DFT (PBEsol) gives SrCaTi2O6 [I-42m] (+1.5% shear strain between [100] and [001]) an electron band mass of 0.77 m_e.
DFT (PBE) gives CaCO3 [Pnma] (+2% biaxial strain in the (010) plane, other dimensions held) an electron band mass of 1.43 m_e.
GLLB-SC gives orthorhombic TiHfPbMgO$_6$ [Amm2] (at 6 GPa) an electron band mass of 1.14 m_e.
DFT (r2SCAN) predicts that monoclinic SnSi$_5$C$_6$ [C2] (+2.4% biaxial strain in the (100) plane, other dimensions held) (remark: doubtful) has an electron band mass of 0.30 m_e.
DFT (PBE) predicts that a freestanding sheet of Bi$_2$Te$_2$Se (+0.8% biaxial strain in its plane) has an electron band mass of 0.09 m_e.
DFT (PBE) predicts that monoclinic Ag$_2$CO$_3$ (+2.4% shear strain between [100] and [010]) has an electron band mass of 0.74 m_e.
RPBE predicts that cubic Cd$_2$RbCsF$_6$ [Fm-3m] (+2% uniaxial strain along [111], other dimensions held) has an electron band mass of 0.43 m_e.
DFT (r2SCAN) predicts that cubic TiCaO$_3$ [Pm-3m] (on the lattice of PbTiO3) has an electron band mass of 0.62 m_e.
DFT (PBEsol) gives glaserite-type NaK$_3$Se$_2$O$_8$ [P-3m1] an electron band mass of 0.55 m_e.
DFT (PBEsol) predicts that orthorhombic Pt$_3$Cs$_2$S$_2$Se$_2$ [Fmm2] (+1.5% uniaxial strain along [100]) (remark: doubtful) has an electron band mass of 0.97 m_e.
SCAN predicts that tetragonal GaScB$_2$N$_4$ [P-42m] has an electron band mass of 1.08 m_e.
DFT (r2SCAN) predicts that orthorhombic WHfO$_5$ [Pmn2$_1$] (-1.5% uniaxial strain along [100]) has an electron band mass of 0.70 m_e.